Calculated properties

DFT (PBEsol) run on KMg2Cd2Bi3 (R-3m) finished: B_0 = 26 GPa
DFT (PBEsol) run on Pd2PtSn4 (C2/m) finished: B_0 = 115 GPa
DFT (PBEsol) run on TiWSi2C4 (P3m1) finished: B_0 = 210 GPa
PET-MAD-S 1.6 (machine-learned potential) run on CaZnAl (P-62m) finished: B_0 = 56 GPa
DFT (PBEsol) run on InTiPt6 (P4/mmm) finished: B_0 = 243 GPa
HSE06 hybrid DFT run on CaMgLaAg (P4mm) finished: B_0 = 34 GPa
DFT (PBEsol) run on BaSI (Immm) finished: B_0 = 20 GPa
SevenNet-l3i5 (machine-learned potential) run on Cd3Zn4Te7 (R3m) finished: B_0 = 39 GPa